First-principles data

At the HSE06 with spin–orbit coupling level, BaCaMgTe3 (space group Cmcm) shows an intrinsic thermopower at 900 K of -398 μV/K.
According to HSE06 with spin–orbit coupling, Ag2S4SnSr (space group I222, No. 23) has an undoped thermopower at 600 K with ∇T along a of -258 μV/K, an undoped thermopower at 900 K with ∇T along a of -175 μV/K, an intrinsic b-axis thermopower at 600 K of 69 μV/K, an intrinsic b-axis thermopower at 900 K of 84 μV/K, an intrinsic Seebeck coefficient along the c axis at 600 K of -396 μV/K and an intrinsic Seebeck coefficient along the c axis at 900 K of -273 μV/K.